Simulation summary

SnPt2Se6, sheet; DFT-PBEsol; energy of formation -0.38 eV per atom